Within r²SCAN, hydrogen interstitial defect in amorphous In-Ga-Zn oxide of metal composition In:Ga:Zn = 1:1:2 (in charge state -1, bonded as H–O(Zn)3 with O–Zn distances 2.01, 2.02, 2.03 Å, next O 1.99 Å from H) (remark: a learned potential made the glass; this method's wavenumbers just missed their lab check) is found to have an O-H stretching vibration wavenumber without anharmonic correction of 3331 cm⁻¹, a d(O–H) of 0.987 angstrom and a Bader net charge on hydrogen of 0.61 e.
H at an interstitial site in low-density amorphous InGaZnO4, ρ = 4.75 g cm⁻³ (total charge -1, hydroxyl with metal–O distances 1.90 Å (Ga), 2.07 Å (Zn), 2.52 Å (In), H lying 2.28 Å from the nearest other O) was studied in r²SCAN (remark: a learned potential made the glass; this method's wavenumbers just missed their lab check), where its O-H stretching vibration wavenumber without anharmonic correction equals 3628 cm⁻¹, its d(O–H) equals 0.972 angstrom and its Bader net charge on hydrogen equals 0.61 e.
Within r²SCAN, interstitial hydrogen in amorphous indium zinc oxide (In:Zn = 5:1) (in charge state +1, bonded as H–O(In)3 with O–In distances 2.13, 2.29, 2.36 Å, next O 2.11 Å from H) (remark: a learned potential made the glass; this method's wavenumbers just missed their lab check) is found to have an O-H stretching vibration wavenumber without anharmonic correction of 3690 cm⁻¹, a d(O–H) of 0.968 angstrom and a Bader net charge on hydrogen of 0.57 e.
interstitial hydrogen in amorphous indium zinc oxide (In:Zn = 2:1) (in charge state +1, bonded as H–O(In)3 with O–In distances 2.16, 2.17, 2.33 Å, next O 1.83 Å from H) was studied in r²SCAN (remark: a learned potential made the glass; this method's wavenumbers just missed their lab check), where its O-H stretching vibration wavenumber without anharmonic correction equals 3256 cm⁻¹, its d(O–H) equals 0.990 angstrom and its Bader net charge on hydrogen equals 0.62 e.
Within r²SCAN, interstitial H in amorphous In-Ga-Zn oxide (In:Ga:Zn = 1:3:2) (charge +1, as a hydroxyl whose O is bonded to Zn at 2.07 Å, In at 2.12 Å, with the next O 2.01 Å from H) (remark: a learned potential made the glass; this method's wavenumbers just missed their lab check) is found to have an O-H stretching vibration wavenumber without anharmonic correction of 3552 cm⁻¹, a d(O–H) of 0.974 angstrom and a Bader net charge on hydrogen of 0.58 e.
Within r²SCAN, hydrogen interstitial defect in amorphous In-Ga-Zn oxide of metal composition In:Ga:Zn = 2:1:1 (in charge state +1, bonded as H–O(In)3 with O–In distances 2.08, 2.29, 2.50 Å, next O 1.8 Å from H) (remark: a learned potential made the glass; this method's wavenumbers just missed their lab check) is found to have an O-H stretching vibration wavenumber without anharmonic correction of 3371 cm⁻¹, a d(O–H) of 0.982 angstrom and a Bader net charge on hydrogen of 0.60 e.
Within r²SCAN, hydrogen interstitial defect in amorphous In-Ga-Zn oxide of metal composition In:Ga:Zn = 2:1:2 (q = -1, O–H group with O–Zn = 2.04 Å, O–In = 2.23, 2.41 Å, H···O = 2.0 Å to the next O) (remark: a learned potential made the glass; this method's wavenumbers just missed their lab check) is found to have an O-H stretching vibration wavenumber without anharmonic correction of 3392 cm⁻¹, a d(O–H) of 0.984 angstrom and a Bader net charge on hydrogen of 0.58 e.
Within r²SCAN, interstitial hydrogen in amorphous gallium zinc oxide (Ga:Zn = 1:1) (q = -1, H attached to an O that binds Zn at 1.94 Å and 2.05 Å, with the second-nearest O 1.87 Å from H) (remark: a learned potential made the glass; this method's wavenumbers just missed their lab check) is found to have an O-H stretching vibration wavenumber without anharmonic correction of 3560 cm⁻¹, a d(O–H) of 0.975 angstrom and a Bader net charge on hydrogen of 0.59 e.